First-principles data

optB88-vdW predicts that a (101)-oriented tetragonal SrRuGa surface [P4/nmm] (d_slab = 11.3 Å) (remark: doubtful: it includes the strain energy of another functional's geometry) has a γ_surf of 1.1 J/m².